DFT results

copper thiochromite (CuCr2S4) (No. 10)
functional: DFT (PBEsol)
d_min(Cu–any atom): 2.379 angstrom